Simulation summary

| formula | symmetry | case | method | remark | result |
|---|---|---|---|---|---|
| the aqueous oxidation of the Si-Si bond of Si(OH)2-Si on an edge of a ten-atom cage cut from silicon and capped with H, as on a (100) face (a cluster model of silicon) by H2O2 with F⁻ | - | 3 further explicit waters, etchant at 1 mol/L, its parts already together, multistep oxidation | r2SCAN-D4/SMD//B3LYP-D4 | this method missed its lab check | largest free energy barrier at 25 °C measured from the reactants or any preceding minimum 40.6 kJ mol⁻¹; log10 k (Eyring, per bond, k in s⁻¹, 25 °C, 1 M preassociated etchant) 5.7 |
| a single Na adatom on monolayer MoTe2 | - | - | HSE06+D3(BJ)//r2SCAN+rVV10 | the same calculation in r2SCAN+rVV10 missed its lab check on metal adatoms | adsorption energy referenced to the isolated gas-phase atom (negative if bound) -1.436 eV |
| one additional O atom incorporated in an amorphous Zr41Si11N48 matrix | - | mean over cells | r2SCAN | not checked against measurements; a most stable site has a host atom moved to another place, and a lower one may have been missed; the glass itself settled at a site, which makes this unsure; leaves out a cell with no converged saddle; a learned potential made the glass | zero-point correction to the activation energy of diffusion -0.02 eV |
| ZrSiO4 in non-crystalline form | - | one Ne atom, at one cell's lowest site, centred 2.55 Å from the nearest atom of the undisturbed glass, closest contact Ne to O 2.64 Å | r2SCAN+rVV10 | not checked against measurements; a learned potential made the glass | solution energy (relative to the free gas, negative if bound) -0.09 eV; zero-point energy correction to the solution energy 0.02 eV |
| dissociation of adsorbed Si3H8 into SiH3SiHSiH3* and H* on the Ru/Si-terminated (110) surface of CsCl-type RuSi at an extra Si precoverage of 14.4 nm⁻² | - | 0.97 nm² cell | harmonic transition-state theory on optB88-vdW//rev-vdW-DF2 | the same calculation in rev-vdW-DF2 missed its lab check on clean surfaces' barriers; the surface itself rearranges | log10 of the forward rate constant in s⁻¹ at 200 °C 5.8; log10 of the forward rate constant in s⁻¹ at 300 °C 6.9; log10 of the forward rate constant in s⁻¹ at 400 °C 7.6; 300 °C reverse rate constant per site at unit coverages, log10(k/s⁻¹) 1.5; log10 of the reactive sticking probability at 300 °C -4.5 |
| 4H-carborundum | - | complex formed by a Cl atom occupying a C lattice site and a vanadium atom occupying a Si lattice site, 4H polytype, charge +2, spin 1, on the quasi-cubic site of C and the quasi-cubic site of Si, about C3v symmetry, nucleus: C with 4 Si at 1.93 to 1.96 Å and 1 V at 2.41 Å, 2.41 Å from the atom with the most spin | DD-PBE0 on HSE06 geometries | - | ¹³C isotropic hyperfine parameter a_iso -3.47 MHz; dipolar part of the ¹³C hyperfine interaction, (A∥ − A_iso)/2 0.07 MHz; site spin magnetisation (Voronoi-cell integration) 0.022 electrons |
| adsorbed Al(CH3)2Cl → adsorbed Al(CH3)2 + adsorbed Cl on Al/Ni-terminated NiAl(110) bearing 2.4 acac ligands per nm² | - | 1.64 nm² cell, acac: acetylacetonate | rev-vdW-DF2 | this method missed its lab check on clean surfaces' barriers; the saddle has no imaginary mode on a rigid slab; the clean surface's cell may differ in width | ETS(covered) − ETS(clean), both relative to the gas phase -0.13 eV |
| diffusion of the O interstitial or interstitialcy along the Σ5 (310)[001] symmetric tilt grain boundary in rock-salt TiN | - | - | r2SCAN | not checked against measurements | segregation energy relative to the same defect in bulk TiN (negative = favourable) -4.82 eV |
| bare Ni(111) | - | Cl atom (bonded to 3 Ni of the surface) of the adsorbed product of the step MoO2Cl2 → MoO2Cl* + Cl*, coverage 1.20 per nm² | r2SCAN ΔSCF on r2SCAN+rVV10 geometries | its lab check passed, but had no case like this; the product may have lower forms | Cl 2p3/2 BE (vs. EF, one-point calibration to experiment) 198.60 eV |
| wurtzite ZnO with Ca on 25% of the cation sites | - | (0001) film at +2% biaxial strain, one quasi-random Zn36Ca12O48 cell, lowest unconstrained path found for polarization reversal in 48 formula units | r2SCAN | not checked against measurements | energy barrier for polarization reversal 33.2 meV per formula unit |
| OH-terminated α-cristobalite SiO2(101) with 4.9 single Si-OH groups per nm² | - | gain peak (mostly the O-H stretch of weakly hydrogen-bonded OH bonded to Si) in the infrared difference spectrum (after less before, reacting groups only, field normal to the surface, 20 cm-1 line width) of the step O-SiMe3* + AlMe2(OiPr) → O-AlMe(OiPr)* + SiMe4 (earlier: SiMe3(NMe2) binds at O-H and loses NMe2 as HNMe2), 1.6 nm² cell | r2SCAN+rVV10 | such values missed their lab check in r2SCAN+rVV10; the product may have lower forms | wave number (harmonic) 3648 cm⁻¹ |
| orthorhombic Mo2C (molybdenum hemicarbide) | Pbcn, No. 60 | Sb diffusing interstitially, axes a < c < b | r2SCAN | not checked against measurements | migration energy along [001] 1.05 eV; migration energy for three-dimensional diffusion 2.28 eV; highest saddle-point energy along the Sb diffusion path relative to bulk Sb 8.42 eV |
| polar orthorhombic (Pca21) ZrO2 with Ba on 6.25% of the cation sites and Nb on 12.5% of the cation sites | - | stress-free, one quasi-random Zr26Nb4Ba2O64 cell, single domain, axis 1 the long one and 3 along the polarization as counted from fluorite | r2SCAN+rVV10 | - | clamped-ion piezoelectric stress constant e33 0.64 C/m2; internal-strain contribution to the piezoelectric constant e33 -2.23 C/m2; C33 (clamped-ion) 399 GPa |
| cubic C (carbon) | Fd-3m, No. 227 | S_{C}-H_{i} associate, charge 0, Cs symmetry, local vibrational mode: the 3rd highest of 3, a bend or wag of H across its bond to S | r2SCAN | - | wave number within the harmonic approximation 1804 cm⁻¹ |
| amorphous In-Ga-Zn oxide (In:Ga:Zn = 3:1:1) | - | O atom (neighbours In at 2.12 Å (which has 4 O), In at 2.21 Å (6 O), In at 2.26 Å (5 O), In at 2.27 Å (6 O); 2.71 Å from the defect) at an O vacancy holding one H (charge 0; as H on metal; the missing O was bonded to 3 In; nearest metals In at 2.0 Å, In at 2.1 Å, In at 2.1 Å, Ga at 3.5 Å and In at 3.8 Å) | HSE06 on r2SCAN geometries | a learned potential made the glass; it may ionize in a larger cell; this form is never the stable one in HSE06 | integrated s spin density within the atom's PAW sphere 0.007 electrons; p component of the local spin magnetization in the PAW sphere 0.048 electrons |
| AlN(10-10) with all top-layer Al and N atoms singly terminated by OH and H, respectively | - | etch step *Al + *NH2 + HCl(g) → *Al-Cl + NH3(g) (HCl turning NH2 into NH3; once the site has reacted with 1 HCl), 0.93 nm² cell | r2SCAN+rVV10 | includes the relief of any strain from the step before; other bonds change too; the surface is metastable, as it has a lower form | zero-point energy correction to the reaction energy from separated reactants to separated products 0.02 eV |
| normal spinel magnesium aluminium oxide | - | Ni_{Al}, in the growth that favours it most, with chemical potentials relative to the elements of -1.34 eV for Ni and -6.75 eV for Al | r2SCAN with HSE06 band edges | not checked against measurements | formation energy at the VBM for charge state +1 -1.92 eV; formation energy at the VBM for charge state 0 0.40 eV; formation energy at the VBM for charge state -1 3.49 eV; formation energy at the VBM for charge state -2 10.74 eV |
| β-Si3N4(10-10) (NH2: 4.5 nm⁻², NH: 4.5 nm⁻²) | - | etch step (*N)3SiF + HF(g) → (*N)2SiF2 + *NH (HF breaking the Si-N back bond, with a neighbouring group of the surface as the proton's relay), 1.32 nm² cell | HSE06-D3(BJ)//r2SCAN+rVV10 | r2SCAN+rVV10 missed its lab check on barriers | reaction barrier measured from the adsorbed initial state 2.19 eV; transition-state energy relative to the separated reactants 1.28 eV; Ea,rev 1.54 eV |
| a CuInP2S6-type monolayer of AgBiP2Se6 at the transition state of uniform polarization reversal | - | the polar form is taken with its dipole pointing up, doped by two symmetric gates, carriers at 300 K, atoms held fixed | r2SCAN+rVV10 | not checked against measurements | electronic free energy relative to its polar form with 10×10¹³ holes per cm² -10.47 meV per 10-atom cell; electronic free energy relative to its polar form with 3×10¹³ holes per cm² -2.27 meV per 10-atom cell; electronic free energy relative to its polar form with 1×10¹³ holes per cm² -0.01 meV per 10-atom cell; electronic free energy relative to its polar form with no carriers 1.1 meV per 10-atom cell; electronic free energy relative to its polar form with 1×10¹³ electrons per cm² 0.94 meV per 10-atom cell; electronic free energy relative to its polar form with 3×10¹³ electrons per cm² 0.65 meV per 10-atom cell |
| hexagonal WC (tungsten monocarbide) | P-6m2, No. 187 | Sn_{W} | RPBE on r2SCAN geometries | not checked against measurements | heat of solution of tin (references: bulk Sn and bulk W) 5.81 eV |
| an extra Y atom in silicon-rich hydrogenated amorphous silicon nitride (SiN:H) with 13% H | - | charge +1, mean over cells' lowest sites | r2SCAN | the glass is a bond-switching model | net magnetic moment (spin) 0.0 μ_B |
| an O vacancy with added F near the interface of amorphous Al2O3 on β-Ga2O3(-201) | - | 6.0 Å into the β-Ga2O3 from interface 1 | HSE06 | one site in one model; not checked against measurements | passivation reaction energy (negative if exothermic) exchanging atoms with F2 molecules (Fermi level at mid-gap of β-Ga2O3) -4.00 eV; passivation reaction energy (negative if exothermic) from HF, releasing 1/2 H2 (Fermi level at mid-gap of β-Ga2O3) -1.10 eV |
| monoclinic HfO2 | P21/c | Si on Hf's site next to interstitial Cu, charge +2, spin 1/2, about C1 symmetry, nucleus: O with 1 Cu at 1.92 Å and 3 Hf at 2.13 to 2.17 Å, 1.92 Å from the atom with the most spin | HSE06 | - | smallest-magnitude principal value of the ¹⁷O hyperfine tensor -13.9 MHz; principal component of A(¹⁷O) with the second-largest magnitude -14.1 MHz; ¹⁷O A-tensor eigenvalue of largest magnitude -54.4 MHz; A_iso^core(¹⁷O) 10.4 MHz |
| amorphous In-Ga-Zn-O (In:Ga:Zn = 3:2:1) | - | O atom (bonded to 2 In and 2 Ga; 2.94 Å from the defect) at an O vacancy holding two H (charge 0; as two H on metals; the missing O was bonded to 1 In and 2 Ga; nearest metals Ga at 2.1 Å, In at 2.1 Å, Ga at 2.4 Å, Ga at 3.2 Å and In at 3.7 Å) | r2SCAN | such values missed their lab check; a learned potential made the glass | ¹⁷O C_Q -2.62 MHz; electric-field-gradient (EFG) asymmetry η 0.25 |